- titanium ditelluride (TiTe2) (R-3m, #166): r2SCAN+rVV10 states at the Fermi level per eV per atom of its element (Ti 3d) 0.92, states at the Fermi level per eV per atom of its element (Te 5s) 0.006, states at the Fermi level per eV per atom of its element (Te 5p) 0.12
- MnFe(PO4)2 (Pmc21): HSE06 hybrid DFT computed least direct gap 2.88 eV
- Mg2NiF6 (P4_2/mnm, #136): r2SCAN+U shifted to the HSE06 gap refractive index at long wavelengths 1.44, electronic permittivity 2.06, refractive index at 589 nm 1.44, birefringence at long wavelengths 0.020, birefringence at 589 nm 0.020, Abbe number 98
- ordered LaMg0.75Zn0.25 (P4/mmm, #123): r2SCAN meta-GGA states at the Fermi level 1.00 per eV per atom
- C7H4N2O2 (P2_12_12_1, #19): r2SCAN+rVV10 nearest neighbours (C–H) 1.08 Å, nearest neighbours (C–N) 1.17 Å, nearest neighbours (O–N) 1.22 Å
- TlCeIn2Cl6 (R3, #146): r2SCAN+U electrons per atom (filled shells, Tl 6s) 1.9, band centre from the valence band top (filled shells, Tl 6s) -4.14 eV, electrons per atom (filled shells, Tl 6p) 0.7, electrons per atom (filled shells, Ce 5d) 1.5, electrons per atom (filled shells, Ce 4f) 1.2, band centre from the valence band top (filled shells, Ce 4f) -0.19 eV
- C8H8INO (P2_1/c, #14): r2SCAN+rVV10 quadrupole coupling size (N) 3.12 MHz, highest NQR line (N) 2.71 MHz, field gradient Vzz (I) 107 ×10²¹ V/m², field gradient's asymmetry (I) 0.09, quadrupole coupling size (I) 1783 MHz, highest NQR line (I) 534 MHz
- AgIn2PSe2 (I-4m2, #119): HSE06 hybrid DFT computed least direct gap 0.86 eV, computed band gap with spin-orbit coupling 0.81 eV
- CrPd8Pt2 (C2/m, #12): r2SCAN meta-GGA mean Bader basin volume (Cr) 10.5 Å³, mean Bader basin volume (Pd) 15.0 Å³, mean Bader basin volume (Pt) 16.6 Å³
- PrTbH2I4 (P-6m2, #187): r2SCAN+rVV10 nearest neighbours (Pr–H) 2.35 Å, nearest neighbours (Tb–H) 2.35 Å, nearest neighbours (Tb–I) 3.14 Å, nearest neighbours (Pr–I) 3.22 Å
- BaMgAg (Pnma, #62): r2SCAN meta-GGA width of hyperbolic range 0.00 eV, mean interband ε2 from 800 to 2500 nm 36
- CrPt9Sn2 (P4/mmm, #123): r2SCAN meta-GGA net magnetic moment 0.27 μB/atom
- Cs2LiScI6 (P-3m1): r2SCAN + spin-orbit coupling valence spin splitting 0.00 meV, valence spin splitting coefficient α 0.00 eV Å, conduction spin splitting 0.00 meV, conduction spin splitting coefficient α 0.00 eV Å
- Rb2AuF6 (C2/m, #12): r2SCAN meta-GGA field gradient Vzz (Rb) 1.01 ×10²¹ V/m², field gradient's asymmetry (Rb) 0.06, quadrupole coupling size (Rb) 3.27 MHz, highest NQR line (Rb) 1.64 MHz
- SrCo3(P2O7)2 (P21/c): HSE06 hybrid DFT computed band gap 4.80 eV
- Ca4SnBi2 (C2/m, #12): r2SCAN+rVV10 absorption of a small sphere in water (400 to 700 nm) 16 μm²/μm³, absorption of a small sphere in water (700 to 1350 nm) 2.5 μm²/μm³